DFT results

the (11-20) ordered Sn₀.₂₅Si₀.₇₅C surface (space group P3m1, no. 156) (8.0 Å film) was studied in LDA, where its calculated band-gap energy equals 0.23 eV.
Within LDA, bromine at the sulfur position (BrS) (next to 2 Pd and 1 Pt) in PdPtTe₂S₂ (space group Pm, no. 6) (1 in 8) (remark: doubtful: it includes the strain energy of another functional's geometry) is found to have an energy of substitution of 0.22 eV.